Calculated properties

| crystal | space group | system | theory | remark | electron affinity (EA) [eV] | measured |
|---|---|---|---|---|---|---|
| trigonal In$_2$Ga$_2$PSb$_3$ | P3m1 | (11$\bar{2}$0) surface, 4.3 Å slab | r2SCAN meta-GGA | - | 3.70 | - |
| monoclinic SbSeCl | P2$_1$/m | nanosheet, 3-layer | PBEsol+D3(BJ) | - | 5.10 | - |
| tetragonal InSn$_2$Sb | I$\bar{4}$2d | (110) surface, 4.6 Å slab | HSE06 hybrid DFT | - | 4.11 | - |
| Mg3S2Se | Immm | (100) surface, 5.6 Å film | HSE12s | - | 3.83 | - |
| orthorhombic CaGeO$_3$ perovskite | - | (100) surface, 8.0 Å slab | r2SCAN meta-GGA | - | 4.07 | - |
| ordered PtS$_{0.5}$Se$_{1.5}$ | - | neutral vacant platinum site (Va$_\text{Pt}$) (next to 2 S and 4 Se) in a sheet, 24 atoms/cell | MS2 | - | 4.89 | - |
| rhombohedral CsIBr$_2$ | R$\bar{3}$m | (10$\bar{1}$0) surface, 7.4 Å slab | HSE06 hybrid DFT | - | 3.68 | - |
| cubic K$_2$GeF$_6$ | - | (110) surface, 11.6 Å slab | r2SCAN meta-GGA | - | 1.81 | - |
| Bi2Te3 | Pnma | sheet, 2 layers | r2SCAN+D3(BJ) | - | 4.13 | Bi2Te3 (R-3m): electron affinity 5.2 eV |
| Cu$_2$SnBr$_6$ | - | nanosheet | GAM | - | 5.25 | - |
| RhClI$_2$ | - | substitutional selenium impurity at the iodine site (Se$_\text{I}$) in a sheet, 1/16 substitution | DFT-LDA | - | 5.20 | - |
| orthorhombic CsTlCu$_2$Cl$_4$ | I222 | (100) surface, 11.1 Å slab | DFT (PBEsol) | - | 2.57 | - |
| Cd$_2$ZnSe$_3$ | - | slab cut parallel to the (110) plane, ~8 Å thick ({21-30} of the parent hexagonal lattice), outermost Se replaced by S | HSE06 hybrid DFT | - | 3.76 | - |
| monoclinic AgBS$_2$ | C2/c | (001) surface, 4.6 Å slab | HSE06 hybrid DFT | - | 3.04 | - |
| monoclinic Y$_3$Sc$_2$AlN$_6$ | C2/m | (010) surface, 4.9 Å slab | HISS | - | 2.21 | - |
| monoclinic ordered WS$_{1.5}$Te$_{0.5}$ | P2/m | nanosheet, 1 layer thick | rVV10 | doubtful | 3.47 | - |
| tetragonal ordered Mg$_{0.2}$Cd$_{0.8}$Se | I$\bar{4}$ | (100) surface, 4.8 Å slab | r2SCAN+D3(BJ) | - | 4.21 | - |
| 16H polytype of CdI2 | P63mc | sheet, 2 layers | rev-vdW-DF2 | - | 4.15 | - |
| hexagonal SnZnTe$_2$ | P6$_3$mc | nanosheet, 2-layer | TM | doubtful | 5.43 | - |
| Rb$_2$CdF$_2$Cl$_2$ | - | slab cut parallel to the (100) plane, about 9 Å thick, orientation given in the ordered crystal's axes, with mercury in place of the outermost cadmium | HSE12s | - | 2.07 | - |
| Sn$_2$O$_3$ | - | nanosheet | DFT (PBEsol) | - | 3.49 | - |
| Zn5SSe2Te2 | Cm | (010) surface, 8.2 Å film | SOGGA | - | 3.62 | - |
| orthorhombic NaCdAs | Pnma | (001) surface, 8.0 Å slab | DFT (PBEsol) | - | 3.04 | - |
| trigonal TlNiGaF$_6$ | P312 | (11$\bar{2}$0) surface, 5.2 Å slab | r2SCAN+rVV10 | - | 3.57 | - |